DFT results

gas-phase ion-pair formation e⁻ + Zn(Me-amd)2 → Zn(Me-amd)⁺ + Me-amd⁻ + e⁻, Me-amd: N,N'-dimethylacetamidinato / r2SCAN-D4//ωB97X-D3(BJ) (remark: not checked against measurements) / thermochemical threshold energy at 0 K 8.58 eV
gas-phase DEA reaction C2H3Cl + e⁻ → CH2CCl⁻ + H, parent molecule: chloroethylene / CCSD(T)//ωB97X-D3(BJ) (remark: not checked against measurements) / thermochemical threshold energy at 0 K 2.89 eV
the gas-phase dissociative ionization e⁻ + Te(CF3) → Te + CF3⁺ + 2 e⁻ / PBE0-D3(BJ)//ωB97X-D3(BJ) (remark: not checked against measurements) / thermochemical threshold energy at 0 K 11.19 eV
loss of Cl⁻ from VOCl on gas-phase electron attachment to leave neutral VO / CCSD(T)//ωB97X-D3(BJ) (remark: not checked against measurements; some of this molecule's thresholds have a large triples correction) / thermochemical threshold energy at 0 K 0.93 eV
gas-phase dissociative ionization e⁻ + IrMeCl3 → IrMeCl2 + Cl⁺ + 2 e⁻ / B2GP-PLYP-D3(BJ)//ωB97X-D3(BJ) (remark: not checked against measurements) / thermochemical threshold energy at 0 K 15.34 eV
CI⁺ + Cl + 2e⁻ channel in electron ionization of gaseous CClI / r2SCAN-D4//ωB97X-D3(BJ) / thermochemical threshold energy at 0 K 12.16 eV
gas-phase dissociative ionization e⁻ + SiH3(CH2SiMe3) → SiH3⁺ + CH2SiMe3 + 2 e⁻ / B2GP-PLYP-D3(BJ)//ωB97X-D3(BJ) (remark: not checked against measurements) / thermochemical threshold energy at 0 K 11.72 eV
HfF(NH3)⁺ + F + 2e⁻ channel in electron ionization of gaseous HfF2(NH3) / CCSD(T)//ωB97X-D3(BJ) (remark: not checked against measurements; the spin-orbit correction may lower a closed shell slightly too much) / thermochemical threshold energy at 0 K 12.77 eV